DFT results

MoBe₃ [Pm3̄m] was studied in the RPA on the rivals' mixture (on r²SCAN's orbitals), where its energy above the rivals' mixture by the RPA equals 26 meV per atom.

Within the RPA on the rivals' mixture (on r²SCAN's orbitals), TlCuF6 [Fm-3m] is found to have an energy above the rivals' mixture by the RPA of 70 meV per atom.

ScRhB [P6̄2m] was studied in the RPA on the rivals' mixture (on r²SCAN's orbitals), where its energy above the rivals' mixture by the RPA equals 98 meV per atom.

I-Cu₂WS₄ [I4̄2m] was studied in the RPA on the rivals' mixture (on r²SCAN's orbitals), where its energy above the rivals' mixture by the RPA equals 55 meV per atom.

Within the RPA on the rivals' mixture (on r²SCAN's orbitals), LiAlB4C4 [P63mc] is found to have an energy above the rivals' mixture by the RPA of 44 meV per atom.

Mg2TiS4 [Cmmm] was studied in the RPA on the rivals' mixture (on r²SCAN's orbitals), where its energy above the rivals' mixture by the RPA equals 27 meV per atom.